subsurface interstitial S under the TiN(100) surface, 1.4 S atoms/nm², most stable site 2.15 to 4.3 Å deep
functional: rev-vdW-DF2
remark: a host atom moved far off its site; metastable, as a structure with a displaced host atom lies over 1 eV lower
vibrational frequency of S in the fixed host (lowest of three modes): 382 cm⁻¹
vibrational frequency of S in the fixed host (middle of three modes): 420 cm⁻¹
vibrational frequency of S in the fixed host (highest of three modes): 494 cm⁻¹